formula; functional; remark; activation barrier from the separately adsorbed reactants [eV]
*CH2CHCH + *O → *CH2CCH + *OH on Rh(100); r2SCAN+rVV10//rev-vdW-DF2; the same calculation in rev-vdW-DF2 missed its lab check; 1.34